First-principles data

## Sr2Pd3AuBi4 in P-4m2
GGA-PBEsol results
lowest ω_opt(Γ) (< 0 if imaginary): -33.03 cm^-1

## ScHgIn2 in P4/mmm
optPBE-vdW results
calculated band gap: 0.00 eV

## CuZnF5 in C2/m
r2SCAN meta-GGA results
remark: doubtful: it includes the strain energy of another functional's geometry
ΔEf: -1.97 eV/atom

## FeNb2S6 in Cm, -1.6% uniaxial strain along [010]
r2SCAN+D3(BJ) results
V/N: 18.0 Å³ per atom